Computed values

A two-dimensional crystal of GeSe (germanium selenide) (+0.8% biaxial strain in its plane) was studied in PBEsol, where its electron affinity equals 3.49 eV.

A sheet of ZnCl2 (-1% biaxial strain in its plane) was studied in revPBE+D3(BJ), where its electron affinity equals 2.94 eV.